C6H4N2S3 (Cc, no. 9) | r²SCAN+rVV10 | stiffness matrix element C46 1.4 GPa
YMo2Al4 (I4/mmm) | r²SCAN | stiffness matrix element C11 253 GPa | stiffness matrix element C12 102 GPa | stiffness matrix element C13 58.8 GPa | stiffness matrix element C33 321 GPa | stiffness matrix element C44 79.6 GPa | stiffness matrix element C66 114 GPa